| compound | system | method | remark | harmonic vibrational frequency [cm-1] |
|---|---|---|---|---|
| amorphous SiO2 with 4.1 OH per nm² | band of the symmetric Si-Cl stretch of Cl bonded to Si (mixed with the skeletal bend at SiH bonded to two Cl and O; one mode per cell) at the reacting site after the step O-H* + SiHCl3 → O-SiHCl2* + HCl, 1.5 nm² cell | rev-vdW-DF2 | such values missed their lab check in r2SCAN+rVV10; one small patch, and a learned potential made the glass; the product may have lower forms; less sure, as it couples to atoms that were held | 484 |